| crystal | system | functional | remark | result |
|---|---|---|---|---|
| amorphous InGaZnO4 of low density (5.53 g/cm³) | Ga atom (bonded to 4 O; 3.07 Å from the defect) at an O vacancy holding two H (charge +2; as one H on metal and a hydroxyl; the missing O was bonded to 4 In; nearest metals In at 2.3 Å, In at 2.3 Å, In at 2.3 Å, In at 2.6 Å and Ga at 3.6 Å) | HSE06 on r²SCAN geometries | such values missed their lab check; a learned potential made the glass | C_Q (e²qQ/h) of ⁷¹Ga 16.8 MHz |
| amorphous Ga2O3 | Ga atom (bonded to 5 O; 3.98 Å from the defect) at interstitial H (charge +1; as a hydroxyl; nearest metals Ga at 2.3 Å, Ga at 2.3 Å, Ga at 2.8 Å, Ga at 2.8 Å and Ga at 3.2 Å) | r2SCAN | such values missed their lab check; a learned potential made the glass | C_Q (e²qQ/h) of ⁷¹Ga 18.2 MHz; EFG asymmetry parameter η 0.81 |
| In-Ga-Zn oxide (amorphous, 4:2:3 metal atomic ratio) | Ga atom (bonded to 4 O at 1.83 to 1.90 Å) (the lower in coupling of 2 such), defect-free, melt-quenched sample 3 | r²SCAN with semicore states | such values missed their lab check; a learned potential made the glass; the sign means little, as η is near 1 | C_Q (e²qQ/h) of ⁷¹Ga 9.6 MHz |
| In-Ga-Zn oxide (amorphous, 1:3:2 metal atomic ratio) | Ga atom (bonded to 5 O at 1.82 to 2.21 Å), defect-free, melt-quenched sample 4 | HSE06 on r²SCAN geometries | such values missed their lab check; a learned potential made the glass | C_Q (e²qQ/h) of ⁷¹Ga 26.8 MHz |